PtFeTa4 (101) in P4/mcc, film 5.9 angstroms in thickness / DFT-PBEsol / near-Fermi-level density of states (DOS, window half-width ≈ 0.2 eV): 1.142 states/eV per atom
Cu3Ge (111) in Pm-3m, film 14.8 angstroms in thickness / DFT-PBEsol / workfunction: 4.8 eV [experiment: Cu3Ge (ε1 (orthorhombic), Pmmn): work function = 4.47 eV (film, epitaxial on c-plane sapphire, twinned, average over surface, KPFM)]
La4InGa3 in R-3m / DFT-r2SCAN / near-Fermi-level density of states (DOS, window half-width ≈ 0.2 eV): 0.486 states/eV per atom
La6As2P3S in C2/m, neutral vacant arsenic site, 36-atom supercell, referenced to the pure elements / PET-OMAD-S (machine-learned potential) / ΔEf: 2.6 eV
Y8SbAs3Te4 in R-3m, neutral vacant tellurium site (site 1 of 2), 32-atom simulation cell / MS-B86bl / near-Fermi-level density of states (DOS, window half-width ≈ 0.4 eV): 0.392 states/eV per atom
Ti3Te4 in C2/m, (110) surface, 3.6 Å film / DFT (LDA) / near-Fermi-level density of states (DOS, window half-width ≈ 0.2 eV): 1.895 states/eV per atom
TiZnGa in P-6m2, (11-20) surface, 12.5 Å film / DFT-HSE06 / computed band-gap energy: 0.0 eV
Mo3TiS5Se3 in Cm, substitutional arsenic impurity at the selenium site (site 2 of 3), 1/6 substitution / PET-MAD-S 1.6 (machine-learned potential) (remark: doubtful: it includes the strain energy of another functional's geometry) / substitutional energy: 1.1 eV
Rb2HOCl (010) in P21/m, film 6.6 angstroms in thickness / DFT-PBEsol / E_vac − E_CBM: 1.3 eV
RhFe3Ti4 in P4/mmm / DFT-PBEsol / magnetization M: 0.0 μ_B/atom
In2AlGa2As4Bi in C2221 / DFT-PBEsol / computed band-gap energy: 0.0 eV
Ru4FeGa5 in P4/mmm, (101) surface, 11.7 Å film / N12 / workfunction: 3.8 eV
MoAgLiO4 (100) in I-4, film 12.6 angstroms in thickness / DFT-HSE06 / E_vac − E_CBM: 3.7 eV
NiHfGe2 (100) in P4/nmm, film 9.5 angstroms in thickness / HISS+SOC / near-Fermi-level density of states (DOS, window half-width ≈ 0.2 eV): 0.392 states/eV per atom
MgS in P42/mnm, (001) surface, 10.2 Å film / DFT (LDA) / E_vac − E_CBM: 2.9 eV
Ga2Zn2Cu7 (010) in Imm2, film 16.2 angstroms in thickness / r2SCAN+rVV10 / surface formation energy: 1.6 J m⁻²